Simulation summary

Formula; System; Theory; Remark; Peak depth of the impinging He relative to the slab's highest atom (negative on the vacuum side) [Å]; Minimum projectile–W distance along the trajectory [Å]; Highest single-atom tungsten recoil energy in the target [eV]
bare W(100); one impact of a neutral 25 eV He atom, incident along the normal, on a line that passes 1.27 Å from W at the top and 1.01 Å from W 1.5 Å below the top, slab at 0 K; r2SCAN molecular dynamics; one trajectory, not a mean; 0.69; 1.02; 1.91